## D8m Mo₅Si₃, +4.5% biaxial strain in the (110) plane
PBEsol results
density of states within about 0.4 eV of the Fermi energy: 0.711 states/eV per atom
energy difference ΔE with respect to the unstrained lattice: 74.58 meV per atom
mean biaxial stress (tension positive): 17.27 GPa

## ordered HgS₀.₅Se₀.₅ [P3m1], +3% biaxial strain in the (0001) plane
PBEsol results
unit-cell edge length a: 4.379 Å
lattice constant c: 6.783 Å
mass density: 7.550 g/cm^3
mean nearest-neighbor separation: 2.608 Å
shortest Se–neighbor distance in the first coordination shell: 2.667 Å
largest Se–ligand distance in the first coordination shell: 2.688 Å

## Cs₂SnBr₃I₃ [Fmm2]
PBE results
effective mass of electrons: 0.24 m0

## beta-InSe, -3% biaxial strain in the (0001) plane
r²SCAN+D3(BJ)-ATM results
effective mass of electrons: 0.14 m0
expt.: unstrained InSe (phase not stated): electron mass 0.143 m_e